| Crystal | Case | Functional | Harmonic ¹⁴N → ¹⁵N isotope shift for the defect N atom [1/cm] |
|---|---|---|---|
| elemental silicon | N-Pt pair (NSi–PtSi), charge +1, C3v symmetry, local vibrational mode: the only one, 2-fold degenerate | r2SCAN | -14.2 |